initially bare monoclinic HfO2(-111), then modified (O replaced by 2 Cl: 5.3 per nm²), recoil ejection of HfCl2 from the surface, kick along the outward normal to the group HfCl2 as a whole with ligands that it shared with its neighbours, which has 4 Hf-O and 2 Cl-Hf bonds to the surface and whose Hf lies 5.73 Å below the highest atom, 1.31 nm² cell at 0 K; r2SCAN molecular dynamics (remark: not checked against measurements); estimated asymptotic outward kinetic energy of HfCl2O for an initial recoil energy of 25.72 eV: 7.05 eV
NiSi in Pnma, free-standing (100) slab, 1.28 nm thick,, 20 atomic layers thick, terminated on each side by Si 0.87 Å above the next Ni plane before relaxation, ordered top-side F adsorption at 5.4×10¹⁴ atoms/cm², [001] transport at 300 K; RPBE on rescaled r2SCAN geometries (remark: not checked against measurements); ballistic conductance normalised to width: 5.21 G₀/nm; area-specific ballistic conductance G_bal/A: 0.311 ×10¹⁵ S/m²; per-area ballistic conductance ratio (G/A)/(G/A)_bulk: 0.635; σ/σ_bulk in the constant relaxation time approximation with τ = τ_bulk: 0.276; ballistic conductance relative to the clean film along the same crystal direction: 0.850
amorphous In-Ga oxide (In:Ga = 1:5), In atom (with a share of the trapped electrons; neighbours O at 2.15, 2.17 and 2.23 Å; nearest metal In at 2.86 Å; 3.82 Å from the defect) at interstitial H (charge -1; as a hydroxyl; nearest metals Ga at 2.5 Å, Ga at 2.6 Å, Ga at 2.8 Å, Ga at 3.0 Å and Ga at 3.2 Å); HSE06 ΔSCF on r2SCAN geometries (remark: not checked against measurements; a learned potential made the glass; metals trap two of the electrons, and in HSE06 such forms are almost never as stable as charge +1; includes a lasting rearrangement of the glass; without the cell's charged background, about 0.2 eV higher per unit of positive charge); In 3d BE shift vs. mean In BE of the defect-free film: -0.58 eV
the reaction AlH(CH3)2* → AlH(CH3)* + CH3* on Al-terminated Ni2Al3(10-11); harmonic transition-state theory on RPBE//rev-vdW-DF2; log₁₀ of the forward rate constant kf (s⁻¹) at 200 °C: 8.7; log₁₀ of the forward rate constant kf (s⁻¹) at 300 °C: 9.2; log₁₀ of the forward rate constant kf (s⁻¹) at 400 °C: 9.6; 300 °C reverse rate constant per site at unit coverages, log10(k/s⁻¹): 4.5; log10 of the reactive sticking coefficient at 300 °C: 0.0
pristine TiN(100), Si atom (in C4H12NSi; bonded to 2 H and N, and to N of the surface) of the adsorbed product of the step SiH2(NHtBu)2 → SiH2(NHtBu)* + NHtBu*, coverage = 0.86/nm2; PBEsol ΔSCF on r2SCAN+rVV10 geometries (remark: not checked against measurements; the program warned about the relaxation's electronic state; the product may have lower forms; the hole is probably overscreened in this small cell); core-level Si 2p3/2 binding-energy shift (relative to Si bonded to 2 H and 2 N in gaseous SiH2(NHtBu)2, after adding the adsorbate-free surface's work function): -1.42 eV
H* on Si-terminated IrSi(011), axes b < a < c, pre-covered by 10.2 H*/nm², surface cell area 1.57 nm²; optB88-vdW//rev-vdW-DF2 (remark: the same calculation in rev-vdW-DF2 missed its lab check on clean surfaces); formation energy referenced to gas-phase H2: -0.12 eV; adsorption energy penalty vs. the clean surface (positive = weaker binding): 0.17 eV
SiH2CH3 adsorbed on Si-terminated tetragonal WSi2(112) precovered with 9.6 CO per nm², 1.24 nm² cell; rev-vdW-DF2 (remark: the surface itself rearranges; the layer rearranges into a lower form than its reference; the layer has a lower arrangement that the search missed; the search may have missed a lower arrangement of the layer; may include a further rebuilding of the surface; the layer is metastable); d_min(Si_ads-Si_surf): 2.37 Å; adsorbate C–H bond length: 1.10 Å; adsorbate C–Si bond length: 1.87 Å; adsorbate Si–H bond length: 1.49 Å
a-In–Ga–Zn–O with cation ratio In:Ga:Zn = 1:4:1, O atom (bonded to 1 In, 2 Ga and 1 Zn; 2.57 Å from the defect) at an O vacancy holding one H (charge -1; as H on metal; the missing O was bonded to 3 Ga and 1 Zn; nearest metals Ga at 1.5 Å, Ga at 1.8 Å, Zn at 2.2 Å, Ga at 2.4 Å and Zn at 3.4 Å); DFT-r2SCAN (remark: such values missed their lab check; a learned potential made the glass; it may ionize in a larger cell; metals trap two of the electrons, and in HSE06 such forms are almost never as stable as charge +1); ¹⁷O quadrupolar coupling constant C_Q: 3.02 MHz; electric field gradient asymmetry parameter: 0.58